Calculated properties

compound	symmetry	case	method	result
monoclinic Cu2InGaSe2Te2	C2	(001) in-plane biaxial strain of -3%	PET-OMAD-S (machine-learned potential)	mean atomic volume 25 Å^3/atom
trigonal Rh2CuAl9	P-3m1	-	PET-OMat-S (machine-learned potential)	G_Hill 36.36 GPa; aggregate Young's modulus Y (VRH) 98.58 GPa; elastic stiffness constant C11 161.4 GPa; elastic stiffness constant C12 89.36 GPa; elastic stiffness constant C13 92.83 GPa; elastic stiffness constant C33 152.4 GPa
orthorhombic BaCu2InS4	I222	-	DFT (PBEsol)	electronic density of states near the Fermi level (within about 0.2 eV) 0.388 states/eV per atom; G_Hill 22.13 GPa; aggregate Young's modulus Y (VRH) 59.38 GPa; VRH Poisson's ratio 0.342; longitudinal sound velocity vl (polycrystalline) 4.328 km s⁻¹; polycrystalline transverse sound velocity 2.122 km s⁻¹
rhombohedral ordered AlP0.8As0.2	R3m	-	DFT (PBEsol)	elastic stiffness constant C13 45.10 GPa; elastic stiffness constant C33 160.9 GPa; elastic stiffness constant C44 39.10 GPa; VRH Poisson's ratio 0.275; calculated Vickers hardness (empirical relation) 6.708 GPa; longitudinal sound velocity vl (polycrystalline) 7.347 km s⁻¹